Computed values

Compound, Space group, System, Theory, Remark, Top optical phonon [cm-1], observed
Mg4TiSiO8, "F-43m, cubic", -, GGA-PBEsol, without LO-TO splitting, 802, -
tetragonal germanium dioxide, -, (001) in-plane biaxial strain of +1%, PBE+D3(BJ)-ATM, without LO-TO splitting, 788, "unstrained GeO2 (rutile, P42/mnm): highest zone-centre phonon 870 cm⁻¹ (single crystal, B2g, Raman)"
Sn2PbSiO8, "I-4m2, tetragonal", -, MACE-MPA-0 (machine-learned potential), without LO-TO splitting, 867, -
Mg2TiSiO6, "R3, rhombohedral", -, MACE-MPA-0 (machine-learned potential), without LO-TO splitting, 718, -
La2PbGeO6, "I4/m, tetragonal", -, MACE-MPA-0 (machine-learned potential), without LO-TO splitting, 646, -
vanadium ditelluride (VTe2), -, two-dimensional structure, CHGNet 0.3.0 (machine-learned potential), without LO-TO splitting, 229, -
RuIr, "P-6m2, hexagonal", (0001) in-plane biaxial strain of -1.2%, CHGNet 0.3.0 (machine-learned potential), without LO-TO splitting, 146, -
CuAu-I ordered InGaAs2, P-4m2, -0.75% biaxial strain in the (001) plane, vdW-DF-C09, without LO-TO splitting, 241, -
CdTeMoO6, "P-42_1m, tetragonal", (001) in-plane biaxial strain of +1%, PBE+D3(BJ), without LO-TO splitting, 939, -
zinc silicon nitride (ZnSiN2), "P3m1, trigonal", (0001) in-plane biaxial strain of +1.5%, GGA-PBE, without LO-TO splitting, 969, -
Ca2ZrPbO6, "P4/mmm, tetragonal", -, MACE-MPA-0+D3(BJ) (machine-learned potential), without LO-TO splitting, 797, -
SbGa2AlN4, "P-42m, tetragonal", -, GGA-PBEsol, without LO-TO splitting, 590, -